With PET-OMat-S (machine-learned potential), we obtain for TiCuInAl in P4mm a compression modulus of 101 GPa. Calculations on ordered Sn0.5Si0.5O2 in P2 (+1% [010] uniaxial strain) with HSE06@PBE yield a theoretical electronic band gap of 4.06 eV.